DFT results

* orthorhombic BaAl2Ga2 (space group Fmmm), m/n superlattice, m = 3, n = 3: PBEsol average volume per atom 22.4 Å³/atom